DFT results

formula & space group & method & net spin moment [μB per atom] \\
\hline
K2MgPdF6 & C2/m & rev-vdW-DF2 & 0.00 \\
tetragonal K-Au compound K$_2$Au & I4/mmm & r²SCAN+rVV10 & 0.00 \\
rhombohedral Bi2Se3 & R-3m & r²SCAN+D3 & 0.00 \\
cubic lead magnesium tungstate (Pb$_2$MgWO$_6$) & Fm$\bar{3}$m & HSE06 & 0.00 \\
tetragonal Zn$_2$PF & I$\bar{4}$2d & r2SCAN & 0.00 \\
monoclinic strontium ruthenium hydride (SrRuH$_8$) & P2$_1$/m & r²SCAN+rVV10 & 0.00 \\
Au2InGa2 & P63/mmc & r2SCAN & 0.00 \\
tetragonal cesium niobium nitride (CsNbN$_2$) & I$\bar{4}$2d & r²SCAN+rVV10 & 0.00 \\